Computed values

[r2SCAN molecular dynamics] rearranged form of bare monoclinic HfO2(001), then modified (added HCl: 0.9 per nm²), recoil ejection of OH from the surface, recoil: 7.646 eV to whole OH, direction: outward normal, O-Hf bonds to surface: 2, depth of group's O below highest atom: 0.94 Å, cell: 1.06 nm², temperature: 0 K, one trajectory: force pulling the OH back (at 73.22 fs) = 0.37 eV/Å